Compound, Space group, System, Functional, Remark, Result
CuAl7, P-1, -, HISS, -, density of states within about 0.2 eV of the Fermi level 0.325 states/eV per atom
Sc2AuZnSi2, "P-6m2, No. 187", using the La2AuZnSi2 cell parameters, WC, -, density of states within about 0.2 eV of the Fermi level 0.718 states/eV per atom
TaPd5, "Cmmm, No. 65", "(010) biaxial strain, ε = +0.8%", r2SCAN+D3(BJ)+SOC, -, "density of states within about 0.2 eV of the Fermi level 0.483 states/eV per atom; energy relative to the unstrained cell 1.497 meV/atom; mean in-plane stress, positive in tension 2.037 GPa"
MnCoNiAl, "F-43m, No. 216", -, HISS, -, density of states within about 0.2 eV of the Fermi level 0.279 states/eV per atom; spin polarisation near the Fermi level -9.55 %; largest spin moment on one atom 3.994 μB
Zr2N, "P4_2/mnm, No. 136", -, rev-vdW-DF2, -, density of states within about 0.2 eV of the Fermi level 0.516 states/eV per atom
B2 TiCu, "Pm-3m, No. 221", -, TPSS, "doubtful: a missing or small moment may come from starting with too little spin, or none", density of states within about 0.2 eV of the Fermi level 1.879 states/eV per atom; mean Fermi velocity 1.975 10⁵ m/s
BaAg3Si, "I4mm, No. 107", -, hybrid DFT (HSE06), -, density of states within about 0.2 eV of the Fermi level 0.301 states/eV per atom; shear modulus (Hill average) 23.61 GPa; Young's modulus (Hill average) 62.06 GPa; elastic constant C11 116.2 GPa; elastic constant C12 16.08 GPa; elastic constant C13 37.76 GPa
Ir2Ni4In2BC, "I4/mmm, No. 139", -, SOGGA11, -, density of states within about 0.2 eV of the Fermi level 0.607 states/eV per atom